| Crystal | Symmetry | Case | experiment | Functional | E_f [eV/atom] |
|---|---|---|---|---|---|
| CrCs10As14O4I2 | P1 | no spin | - | r2SCAN+rVV10 | -1.01 |
| Ca2SiO4 | P-42m | - | Ca2SiO4 (β, P21/c): formation enthalpy -538 kcal/mol (single crystal, 298 K) | DFT (r2SCAN) | -3.11 |
| CrVTaB2 | I4/m | - | - | DFT (r2SCAN) | -0.67 |
| SrLuCuFeO5 | P4mm | - | - | r2SCAN+U | -2.46 |
| Ga3C | P6/mmm | - | - | DFT (r2SCAN) | 0.26 |
| TiCrB3 | Cmcm | no spin | - | DFT (r2SCAN) | -0.78 |
| Hg4NaSbTe3 | P-43m | - | - | DFT (r2SCAN) | -0.27 |
| Nb2Fe | I4/mmm | - | - | DFT (r2SCAN) | 0.07 |